tungsten(IV) sulfide (No. 194), +3.6% biaxial strain in the (0001) plane
functional: PBE+D3(BJ)
static dielectric constant: 12

magnesium titanium trioxide (No. 148), on the lattice of CdTiO3
functional: DFT (PBEsol)
static dielectric constant: 29
observed: unstrained MgTiO3 (R-3): static permittivity 17 (ceramic, at 1 MHz)

barium dichloride (No. 62), -2.25% biaxial strain in the (100) plane, other dimensions held
functional: DFT (PBEsol)
static dielectric constant: 9
observed: unstrained BaCl2 (Pnma): static permittivity 11.4 (293 K, anhydrous, at 60 MHz)

Ge3HfO8 (No. 10)
functional: DFT (PBEsol)
static dielectric constant: 17

YScIn2N4 (R-3m), -4.5% uniaxial strain along [11-20]
functional: DFT (PBEsol)
static dielectric constant: 49

rock-salt sodium bromide (No. 225)
functional: DFT (PBE)
static dielectric constant: 7
observed: static permittivity 6 (single crystal, 293 K, at 1 MHz)

GaO3Sc (No. 155)
functional: DFT (PBE)
static dielectric constant: 20

CoSiV (No. 216), +3% biaxial strain in the (001) plane, other dimensions held
functional: DFT (PBEsol)
remark: doubtful
static dielectric constant: 46

Au2S4W (No. 111), -3% uniaxial strain along [110]
functional: PBE+D3(BJ)
remark: doubtful
static dielectric constant: 8

rutile MgF2 (P42/mnm)
functional: DFT (PBE)
static dielectric constant: 6
observed: static permittivity 5.5

diindium pentatelluride (No. 87)
functional: DFT (PBEsol)
remark: doubtful
static dielectric constant: 25

MgO2Zn (No. 156), -3% biaxial strain in the (10-10) plane, other dimensions held
functional: DFT (PBEsol)
static dielectric constant: 13

LaO6ScY2 (No. 146), on the lattice of LaScBi2O6
functional: DFT (PBE)
static dielectric constant: 42

tetragonal PbTiO3 (P4mm), +2% biaxial strain in the (001) plane, other dimensions held
functional: r2SCAN meta-GGA
static dielectric constant: 44
observed: unstrained PbTiO3 (perovskite, P4mm): static permittivity 200 (approximate value)

Al2AsGa2P3 (No. 6), +2.4% biaxial strain in the (100) plane
functional: DFT (PBEsol)
remark: doubtful
static dielectric constant: 13

sulvanite-type copper tantalum selenide
functional: DFT (PBEsol)
static dielectric constant: 8

TiSiO4 (Cmmm)
functional: DFT (PBEsol)
remark: doubtful
static dielectric constant: 102
observed: Ti0.5Si0.5O2 (alloy): static permittivity 23 (sol-gel film calcined at 600 C, 0.5 kHz to 13 MHz, approximate)

SnSiC2 (P-4m2), on the lattice of GeSiC2
functional: DFT (PBE)
static dielectric constant: 11

beta-Si3N4 (P63/m), started as P63/m
functional: DFT (PBE)
static dielectric constant: 8
observed: static permittivity 7.9 (β, ceramic, 298 K)

calcium difluoride (No. 225)
functional: r2SCAN meta-GGA
static dielectric constant: 7
observed: static permittivity 6.79 (fluorite, radio frequency)

GeO6Si2 (No. 5)
functional: DFT (PBE)
static dielectric constant: 5

potassium zinc trifluoride fluoroperovskite, -0.8% uniaxial strain along [001]
functional: r2SCAN meta-GGA
static dielectric constant: 8
observed: unstrained KZnF3 (Pm-3m): static permittivity 8.85

dialuminum trisulfide (No. 167), +3% biaxial strain in the (0001) plane, other dimensions held
functional: DFT (PBE)
static dielectric constant: 19

HO2Y (No. 31)
functional: r2SCAN meta-GGA
static dielectric constant: 12

InN4Sc2Y (No. 119), +2% biaxial strain in the (001) plane, other dimensions held
functional: DFT (PBE)
remark: doubtful
static dielectric constant: 510

AlB2N3 (No. 44), +1.5% shear strain between [010] and [001]
functional: DFT (PBE)
static dielectric constant: 9

silicon(IV) oxide (No. 141), +3% biaxial strain in the (100) plane
functional: DFT (PBEsol)
static dielectric constant: 10
observed: unstrained SiO2 (amorphous): static permittivity 3.9 (298 K)

HfSnGe2O8 (Cmmm)
functional: DFT (PBEsol)
static dielectric constant: 16

GeO4Si (No. 65)
functional: DFT-LDA
static dielectric constant: 11

cubic hafnium(IV) oxide (No. 225), at 8 GPa
functional: DFT (PBEsol)
static dielectric constant: 31
observed: HfO2 (Fm-3m) at ambient pressure: static permittivity 22 (single crystal, 298 K, stabilized with 15% yttria)

AlInN2 (No. 156), +0.5% biaxial strain in the (0001) plane
functional: DFT (PBE)
remark: doubtful
static dielectric constant: 11

MgS2 (No. 166), started as C2/m
functional: DFT (PBE)
remark: doubtful
static dielectric constant: 9